Task: estimate the r2SCAN+rVV10 result for α-SnO [P4/nmm] (started as Cmce (form 2)).
Answer: near-Fermi-level density of states (DOS, window half-width ≈ 0.4 eV) 0.042 states/eV per atom and relative energy per atom vs. the Cmce (form 1) polymorph -148.5 meV atom⁻¹